First-principles data

Compound & Symmetry & Functional & Result \\
\hline
C$_{6}$H$_{7}$IN$_{2}$S & #2 & r2SCAN+rVV10 & CB effective mass m$_{e}$* at 15° from the a* direction 1.8 mₑ; effective mass of electrons at an angle of 4° to [011] 2.8 mₑ; effective mass of electrons at an angle of 19° to [1−11] 7.5 mₑ \\
Sr$_{2}$CaWO$_{6}$ & #59 & r²SCAN & effective mass of electrons along the crystallographic b axis 0.98 mₑ; m$_{e}$* along a 1.1 mₑ; electron effective mass along the c axis 1.4 mₑ \\
Ba$_{3}$BiFe$_{2}$O$_{8}$ & #164 & r2SCAN+U & m$_{e}$* in the ab plane 0.70 mₑ; electron effective mass along the c axis 10 mₑ \\
Ca$_{2}$ZnAsP & #36 & r²SCAN & m$_{e}$* along a 0.17 mₑ; electron effective mass along the c axis 0.88 mₑ; effective mass of electrons along the crystallographic b axis 1.3 mₑ \\